Calculated properties

[PBEsol] InAl4P5 in R3m: hole mass (harmonic mean over directions) = 0.357 m_e
[PBE] AgSn3 in P-6m2: formation energy = 0.06 eV per atom
[PBEsol] hafnium monosilicide in Fm-3m: formation energy = -0.60 eV per atom; vs observed: HfSi (Pnma): formation enthalpy = -34 kcal/mol (298 K, listed as formation energy)
[PBE] NiAu2InSn in P3m1, at 1.5 GPa: lattice constant a = 4.471 Å, lattice constant c = 5.847 Å, density = 11.26 g/cm³, mean distance to the nearest neighbour = 2.737 Å, shortest distance from Au to its first shell of neighbours = 2.729 Å, longest distance from Au to its first shell of neighbours = 3.268 Å
[MACE-MPA-0 (machine-learned potential)] Fe3Co5 in Pmm2, -1.5% uniaxial strain along [001]: volume = 11.5 Å³ per atom
[PBEsol] Sn4S5Se3 in Cm, -3% biaxial strain in the (001) plane: lattice constant a = 12.38 Å, lattice constant b = 7.325 Å, lattice constant c = 7.369 Å, density = 5.194 g/cm³, mean distance to the nearest neighbour = 2.589 Å, shortest distance from Sn to its first shell of neighbours = 2.552 Å
[PET-MAD-S 1.6+D3(BJ) (machine-learned potential)] Ba2Hf2N3F3 in P-4m2: elastic constant C44 = 60.81 GPa
[PBE] aluminum orthoniobate in P-4m2, on the lattice of ScNbO4 (remark: doubtful): electron effective mass = 0.68 electron masses